Simulation summary

## amorphous InGaZnO4 (a-InGaZnO4), O atom (neighbours Zn at 2.07 Å (which has 4 O), In at 2.10 Å (5 O), In at 2.18 Å (5 O), In at 2.32 Å (4 O); 2.56 Å from the defect) at an O vacancy (charge +1; the missing O was bonded to 2 In, 1 Ga and 1 Zn; nearest metals Zn at 2.2 Å, In at 2.3 Å, In at 2.3 Å, Ga at 2.5 Å and Zn at 3.3 Å)
LAK on r2SCAN geometries results
remark: a learned potential made the glass; the structure isn't a minimum in HSE06; it may ionize in a larger cell; this form is never the stable one in HSE06
l = 0 component of the spin population in the atom's PAW augmentation sphere: 0.010 electrons
on-site p spin magnetisation within the PAW radius: 0.058 electrons